* YCu₃Al₂ (P6/mmm), neutral vacancy on the Al sublattice, supercell size: 54 atoms: HSE06 mean density of states in a window of roughly ±0.4 eV centred on E_F 0.376 states/eV per atom
* V₁₅W (Cmmm), neutral vacancy on the vanadium sublattice (site 1 of 7), supercell size: 32 atoms: r²SCAN+SOC mean density of states in a window of roughly ±0.4 eV centred on E_F 1.489 states/eV per atom
* GaAl₆P₃As₄ (C2/m), substitutional Mg impurity at the Al site (next to 5 As and 1 P), 1 of 18 replaced: HISS mean density of states in a window of roughly ±0.4 eV centred on E_F 0.277 states/eV per atom
* FeNiB (Ima2): optB86b-vdW mean density of states in a window of roughly ±0.4 eV centred on E_F 0.831 states/eV per atom, spin polarization near the Fermi level -39.01 %, maximum spin magnetic moment on a single atom 1.814 Bohr magnetons
* Y₂ScInO (P4/mmm): PBEsol mean density of states in a window of roughly ±0.4 eV centred on E_F 0.644 states/eV per atom
* L12 Ni₃Ge, substitutional Sb impurity at the Ni site, 4.17% Sb doping: HSE06 mean density of states in a window of roughly ±0.4 eV centred on E_F 0.386 states/eV per atom
* HfRhAs (Pnma), neutral B in an interstitial position, supercell size: 24 atoms: HISS mean density of states in a window of roughly ±0.4 eV centred on E_F 0.248 states/eV per atom
* MgSc₄Ag₂Zn (R3̄m), substitutional In impurity at the Mg site, 1 of 4 replaced: PBEsol mean density of states in a window of roughly ±0.4 eV centred on E_F 1.030 states/eV per atom
* Ti₂Sn (P6₃/mmc), substitutional Y impurity at the Sn site, 1 of 12 replaced: HSE06 (remark: doubtful: the average over energy may be far from the value at the Fermi level itself, and can even change the other way) mean density of states in a window of roughly ±0.4 eV centred on E_F 0.506 states/eV per atom
* SrPt₂Zn₃ (P6/mmm), substitutional La impurity at the Sr site, 1 of 6 replaced: TM mean density of states in a window of roughly ±0.4 eV centred on E_F 0.399 states/eV per atom
* SnGe₇ (C2/m), neutral vacancy on the Ge sublattice (site 5 of 5), supercell size: 32 atoms: HSE06 (remark: doubtful: a label or description may not fit the structure that was computed) mean density of states in a window of roughly ±0.4 eV centred on E_F 0.140 states/eV per atom
* V₃Al (Pm3̄n), substitutional As impurity at the Al site, 12.5% As doping: HSE06 (remark: doubtful: the cells may be in different spin or electronic states, so their differences needn't come from the stated change) mean density of states in a window of roughly ±0.4 eV centred on E_F 0.667 states/eV per atom, spin polarization near the Fermi level -32.44 %, total spin moment per cell 13.78 Bohr magnetons, maximum spin magnetic moment on a single atom 0.963 Bohr magnetons
* Sn₆Ge₉Si (Cm), neutral vacancy on the Ge sublattice (site 9 of 9), supercell size: 32 atoms: PBEsol (remark: doubtful: it relaxed to a cell whose proportions differ from the given one's by over 8%) mean density of states in a window of roughly ±0.4 eV centred on E_F 0.249 states/eV per atom
* Hf₃Zr₂C₄N (R3̄m), substitutional S impurity at the N site, 1 of 4 replaced: MGGAC mean density of states in a window of roughly ±0.4 eV centred on E_F 0.181 states/eV per atom
* InGaNAs (Pmm2), neutral vacancy on the Ga sublattice, supercell size: 32 atoms: PBEsol mean density of states in a window of roughly ±0.4 eV centred on E_F 0.158 states/eV per atom
* Ta₃Nb₂C₅ (Immm), neutral vacancy on the C sublattice (site 1 of 3), supercell size: 50 atoms: r²SCAN mean density of states in a window of roughly ±0.4 eV centred on E_F 0.332 states/eV per atom
* half-Heusler HoPtSb: r²SCAN-L mean density of states in a window of roughly ±0.4 eV centred on E_F 1.683 states/eV per atom, spin polarization near the Fermi level -74.98 %, maximum spin magnetic moment on a single atom 3.523 Bohr magnetons
* Pd₁₂CuSn₃ (P4/mmm), neutral vacancy on the Pd sublattice (site 3 of 5), supercell size: 32 atoms: HSE06 mean density of states in a window of roughly ±0.4 eV centred on E_F 0.447 states/eV per atom
* Ti₃Sb (I4/mmm): HSE06 mean density of states in a window of roughly ±0.4 eV centred on E_F 0.640 states/eV per atom, spin polarization near the Fermi level 16.62 %, maximum spin magnetic moment on a single atom 1.026 Bohr magnetons
* Mg₂Sc₆CO (Fm3̄m): r²SCAN+D3(BJ) mean density of states in a window of roughly ±0.4 eV centred on E_F 0.789 states/eV per atom
* Cu₃AsSSe₃ (Cm): OFR2 mean density of states in a window of roughly ±0.4 eV centred on E_F 0.356 states/eV per atom
* NiAg₃In₆ (P3m1), neutral vacancy on the In sublattice (next to 5 Ag and 6 In), supercell size: 30 atoms: TM mean density of states in a window of roughly ±0.4 eV centred on E_F 0.344 states/eV per atom
* YPt₅As (P4/mmm), substitutional P impurity at the As site, 1 of 4 replaced: AM05 mean density of states in a window of roughly ±0.4 eV centred on E_F 0.266 states/eV per atom
* Ca₂Zn₃Ga₄Sn (C222), substitutional In impurity at the Zn site (8-fold site), 1 of 9 replaced: r²SCAN mean density of states in a window of roughly ±0.4 eV centred on E_F 0.234 states/eV per atom
* Mn₂Fe₉Co₅ (P4/mmm), neutral vacancy on the Mn sublattice (site 1 of 2), supercell size: 32 atoms: r²SCAN mean density of states in a window of roughly ±0.4 eV centred on E_F 0.486 states/eV per atom, spin polarization near the Fermi level -39.56 %, total spin moment per cell 77.29 Bohr magnetons, maximum spin magnetic moment on a single atom 3.375 Bohr magnetons
* W8Cr (I4/mmm), neutral Cr-on-W antisite (14-fold site), 27-atom cell: r²SCAN+rVV10 mean density of states in a window of roughly ±0.4 eV centred on E_F 0.513 states/eV per atom
* AuAg6In2 (C2/m), neutral Ag-on-In antisite, 36-atom cell: r²SCAN mean density of states in a window of roughly ±0.4 eV centred on E_F 0.271 states/eV per atom
* MgPt₂ (I4₁/amd): PBEsol mean density of states in a window of roughly ±0.4 eV centred on E_F 0.479 states/eV per atom
* Ta3Ir5 (Cmmm), Ni substituting for Ir (site 1 of 3), 1 in 20: HISS mean density of states in a window of roughly ±0.4 eV centred on E_F 0.465 states/eV per atom
* tetragonal Fe₂B, substitutional C impurity at the B site, 1 of 8 replaced: HSE06 mean density of states in a window of roughly ±0.4 eV centred on E_F 0.303 states/eV per atom, spin polarization near the Fermi level -18.32 %, total spin moment per cell 41.95 Bohr magnetons, maximum spin magnetic moment on a single atom 2.900 Bohr magnetons
* alpha-SnO (P4/nmm): HSE06+D3(BJ) mean density of states in a window of roughly ±0.4 eV centred on E_F 0.032 states/eV per atom
* LaPd6Bi (P4/mmm), Sn substituting for Bi, 1 in 4: r²SCAN+SOC mean density of states in a window of roughly ±0.4 eV centred on E_F 0.338 states/eV per atom